crystal & case & functional & remark & IAO atomic charge of silicon in the electronic ground state [e] \\
\hline
SiO$_{2}$-on-silicon system with (001) substrate orientation & Si atom (bonded to 4 O at 1.57 to 1.77 Å; 2.5 Å from the defect's centre; 5.3 Å into the amorphous SiO2 from the interface) at a Si dangling bond (backed by three O) (charge +1; 3.4 Å into the amorphous SiO2 from the interface) in a stack & DFT-HSE06 & one small model of the interface & 1.85 \\